Computed values

PuB2 (P6/mmm) | r2SCAN meta-GGA | mean Pu Bader volume 17.2 Å³ | mean B Bader volume 9.1 Å³
CsAgPtF₆ (P312) | r2SCAN meta-GGA | effective mass of electrons in the (001) plane 7.1 m_e | electron effective mass along the c axis 15 m_e
C₁₂H₁₆Br₄CuN₂ (P-1) | r2SCAN+rVV10 | mean N Bader volume 14.0 Å³ | mean H Bader volume 5.9 Å³ | mean Cu Bader volume 13.9 Å³ | mean C Bader volume 10.4 Å³ | mean Br Bader volume 39.5 Å³
La6SeCl8 (R-3) | r2SCAN+rVV10 | Cl 3p orbital occupancy per atom 5.2 | occupied Cl 3p band center relative to the Fermi level -6.11 eV
Ca3Sn2S7 (Pbam) | r2SCAN meta-GGA | average volume per atom 22.7 Å^3/atom
AgBiCr₂O₈ (P-3m1) | r2SCAN meta-GGA | electron effective mass m* 2.20 m_e
Sc₂NiP (Amm2) | r2SCAN meta-GGA | R(450 nm) 47 % | R(550 nm) 48 % | R(633 nm) 50 % | R(650 nm) 49 %
K₃NaFe₂O₈ (P-3m1) | r2SCAN+U | effective mass of electrons in the (001) plane 4.2 m_e | electron effective mass along the c axis 13 m_e
Y₂Ag₃ZnAl₄ (P-4m2) | r2SCAN meta-GGA | imaginary part of the dielectric constant due to interband transitions at 3 eV 12 | imaginary part of the dielectric constant due to interband transitions at 5 eV 6.3
BaCuZn₂ (R3m) | r2SCAN meta-GGA | avg. Bader charge (Ba) 1.14 e | avg. Bader charge (Cu) -0.52 e | avg. Bader charge (Zn) -0.31 e
La2CuZn4Ga3 (P-4m2) | r2SCAN meta-GGA | ρ × λ (worst axis) 20.5 ×10⁻¹⁶ Ω m²
Mg5In2Sn (I4/mmm) | r2SCAN meta-GGA | hyperbolic window width 0.00 eV | mean imaginary dielectric constant ε₂ due to interband transitions at wavelengths of 800 to 2500 nm 45